{"formula": "ordered CoGe₀.₂₅Si₀.₇₅", "sg": "R3, rhombohedral", "case": "(0001) plane strained biaxially by +2%", "xc": "PET-OMAD-S (machine-learned potential)", "volume [Å³/atom]": 11.1}
{"formula": "fcc molybdenum", "xc": "DFT-PBEsol", "density [g/cm³]": 10.27, "mean distance to the nearest neighbour [Å]": 2.799, "lattice constant a [Å]": 3.959, "mean distance from the Mo site to its 12 nearest neighbours [Å]": 2.799, "experiment": "Mo (bc cubic, Im-3m): density = 10.2 g/cm³ (293 K)"}
{"formula": "BaCaNb₂O₆", "sg": "P4/mmm, tetragonal", "case": "(110) plane strained biaxially by -1.5%", "xc": "revPBE", "density of states within about 0.2 eV of the Fermi level [states/eV per atom]": 0.237}
{"formula": "InGaAl₂N₄", "sg": "Cm, monoclinic", "case": "+3% strain applied along the [001] axis", "xc": "PET-MAD-S 1.6 (machine-learned potential)", "energy relative to the unstrained cell [meV/atom]": 9.044, "uniaxial stress, positive in tension [GPa]": 8.163}
{"formula": "LuNiIn₂Al₂", "sg": "Cmcm, orthorhombic", "xc": "DFT-PBE", "lattice constant a [Å]": 4.271, "lattice constant b [Å]": 15.93, "lattice constant c [Å]": 6.907}
{"formula": "TiSeTe", "case": "sheet", "xc": "DFT-PBEsol", "work function [eV]": 5.23}
{"formula": "Ti₂TaNbW₄", "sg": "P2/m, monoclinic", "case": "-0.75% strain applied along the [100] axis", "xc": "DFT-PBEsol", "volume [Å³/atom]": 16.0}
{"formula": "Ba₃NiV₂O₉", "sg": "P6₃/mmc, hexagonal", "xc": "PBE+U", "volume [Å³/atom]": 13.3}
{"formula": "Ag5Ti2F13", "sg": "C2/m", "case": "+1.5% biaxial strain in the (001) plane, other dimensions held", "xc": "DFT-HSE06", "computed band gap [eV]": 3.68}
{"formula": "ZnBi2MnO6", "sg": "R3", "xc": "PBE+U", "computed gap between filled and empty bands at the mesh's k-points, which can be wider than the band gap (0 if under 0.1 eV) [eV]": 0.84}
{"formula": "Sc₂GaN₃", "sg": "I4/mmm, tetragonal", "case": "using the Sc₂InN₃ cell parameters", "xc": "DFT-PBEsol", "shear modulus (Hill average) [GPa]": 108.0, "Young's modulus (Hill average) [GPa]": 256.8, "elastic constant C11 [GPa]": 328.7, "elastic constant C12 [GPa]": 3.21, "elastic constant C13 [GPa]": 95.89}
{"formula": "TiVO₄", "sg": "Cmmm, orthorhombic", "case": "(100) plane strained biaxially by +1.6%", "xc": "MACE-MPA-0 (machine-learned potential)", "energy relative to the unstrained cell [meV/atom]": 7.950, "mean in-plane stress, positive in tension [GPa]": 7.323}
{"formula": "ZrMoN₂", "sg": "P3m1, trigonal", "case": "+3.38% [0001]/[11̄00] shear strain", "xc": "DFT-r2SCAN", "mean distance to the nearest neighbour [Å]": 2.202, "shortest distance from Mo to its first shell of neighbours [Å]": 2.175, "longest distance from Mo to its first shell of neighbours [Å]": 2.241}
{"formula": "W₄Ag", "sg": "Fmmm, orthorhombic", "case": "(001) plane strained biaxially by +2.4%", "xc": "MACE-MPA-0 (machine-learned potential)", "volume [Å³/atom]": 16.6}
{"formula": "Ga₂Al₂NAs₃", "sg": "Cm, monoclinic", "xc": "PET-OMat-S (machine-learned potential)", "volume [Å³/atom]": 20.1}
{"formula": "SnZnTe₂", "sg": "P6̄m2, hexagonal", "xc": "DFT (LDA)", "density of states within about 0.2 eV of the Fermi level [states/eV per atom]": 0.233}